{"formula": "Al2O3 with a Ta metal gate", "xc": "r2SCAN", "remark": "a learned potential made the glass", "Φ_m of the separated electrode [eV]": 3.93, "unrelaxed work of separation [J m-2]": 3.14}
{"formula": "HfSiO4 with a BaHf metal gate", "xc": "r2SCAN", "remark": "a learned potential made the glass", "Φ_m of the separated electrode [eV]": 2.32}